At the r²SCAN level, a neutral Brᵢ center in CdTlAsBr₆ (P312) (periodic cell with 27 atoms) shows a calculated largest energy gap near the Fermi level of 2.419 eV and a calculated occupied-unoccupied gap of 0.000 eV. According to r2SCAN+rVV10, a neutral Co_Pt center in PtCo₂ (Pnma) (periodic cell with 24 atoms) has a D(E) averaged from about 0.4 eV below to about 0.4 eV above E_F of 0.838 states/eV per atom, a degree of spin polarisation around E_F of -70.36 %, a net spin magnetisation per cell of 35.66 μB and a max. atomic spin moment m_s of 2.121 μB. According to r²SCAN, a Cd_Nb center in anti-NiAs-type NbN (on 1 of 18 sublattice sites) has a ΔE_sub of 4.70 eV. According to r²SCAN, a thin film exposing the (101̄0) face of Pd₃Ti₃Ge₂Si (thickness t ≈ 11 Å (ordered-cell indices), Sn substitution at the outermost Ge sites) has a net magnetic moment μ of 0.22 μB/atom.